Computed values

* reaction ZrCp2Cl* → ZrCp2* + Cl* on Al-terminated D023-ZrAl3(110): rev-vdW-DF2 (remark: the barrier may be far too high, as the path may not begin at the reactant's lowest pose) TS Zr···Cl distance (bond cleavage) 3.62 angstrom, absolute value of the transition-state imaginary frequency, frozen slab 69 cm^-1, net Bader charge of the adsorbate at the transition state -0.64 e, ΔE_ZPE‡ for the forward reaction -0.04 eV